Simulation summary

* Au$_{3}$CuSn$_{4}$ (space group No. 12), -2% biaxial strain in the (001) plane: DFT-PBE maximum first-shell bond length around copper 2.915 Å, perpendicular strain ε$_{⊥}$ along the (001) normal 2.515 %